Compound & Space group & Functional & Magnetization M [μB/atom] \\
\hline
potassium dicyanamide & Cm & r2SCAN & 0.00 \\
Li$_4$MnSn$_2$O$_7$ & C2/c & r2SCAN+U & 0.00 \\